1. KLi<sub>2</sub>F<sub>3</sub> (space group #71), ε<sub>biax</sub> = -1.6% in the (010) plane: G0W0+BSE binding energy of the first direct exciton 1.744 eV, energy of the first bright exciton 10.23 eV, BSE refractive index at 589 nm 1.413